Calculated properties

Al2 Ge2 O7 in C2/c, no. 15
functional: r²SCAN+rVV10
net magnetic moment: 0.00 μB per atom

Nb1 Ti3 in Fm$\bar{3}$m, no. 225
functional: DFT (PBEsol)
net magnetic moment: 0.00 μB per atom

Hf2 Hg1 N1 in P6$_{3}$/mmc, no. 194
functional: r2SCAN meta-GGA
net magnetic moment: 0.00 μB per atom

In4 Ir1 Li3 in I4/mmm, no. 139
functional: r²SCAN+rVV10
net magnetic moment: 0.00 μB per atom